Crystal	Symmetry	System	Method	Remark	Result
SnHfMg₄O₈	F4̄3m	-	r2SCAN meta-GGA	-	a 8.588 Å; density 5.478 g/cc; ⟨dNN⟩ 1.999 Å
ZnNaP	P6̄m2	-	PET-OMAD-S (machine-learned potential)	-	ΔEf -0.38 eV/atom
In₄NP₂As	P3m1	-	HSE06 hybrid DFT	-	ΔEf -0.08 eV/atom
Fe3PbSb2	P-6m2	-	DFT-LDA	-	near-Fermi-level density of states (DOS, window half-width ≈ 0.2 eV) 0.974 states/eV per atom; spin polarization around the Fermi energy -44.16 %; highest spin moment of any atom 2.407 Bohr magnetons
InZn₂KSe₄	I222	-	r2SCAN meta-GGA	-	cell volume per atom 28.4 Å³ per atom
Al₆AsPS₄	C2/m	using the Sc₆AsPS₄ cell parameters	DFT (PBEsol)	without LO-TO splitting	highest Γ-point phonon frequency 337 cm-1
NaLi3HfS4	P-43m	-	r2SCAN+D3(BJ)	-	cell volume per atom 23.6 Å³ per atom
LiClF₂	P6₃/mmc	-	r2SCAN meta-GGA	-	harmonic mean of the directional hole effective masses 1.401 m_0
Co2PdSn4	R-3m	+2.25% biaxial strain in the (0001) plane	HSE06 hybrid DFT	-	lowest zone-center optical phonon frequency (negative if imaginary) 87.02 cm-1
AsOF	P1̄	at a pressure of 8 GPa	rVV10	-	lowest zone-center optical phonon frequency (negative if imaginary) -235.8 cm-1
Hf₂Y	R3̄m	-	DFT (PBEsol)	without LO-TO splitting	highest Γ-point phonon frequency 139 cm-1
PdLi₂O₃	C2/m	-	DFT (PBEsol)	without LO-TO splitting	highest Γ-point phonon frequency 576 cm-1
BeCd3Se2Te2	Cmm2	-	HSE06 hybrid DFT	-	calculated minimum direct band gap 1.766 eV
HfVS₃Se	P3m1	-	rVV10	-	cell volume per atom 21.3 Å³ per atom
ordered Mg₀.₂₅Zn₀.₇₅Se₀.₇₅Te₀.₂₅	P3m1	(112̄0) plane strained biaxially by +1%	HSE06 hybrid DFT	-	calculated minimum direct band gap 1.401 eV; strain energy Es 1.529 meV atom⁻¹; avg. in-plane stress (+ = tension) 0.962 GPa
AuPtLaMg	R3m	-	DFT (PBEsol)	-	Debye temperature from elastic constants 212.7 K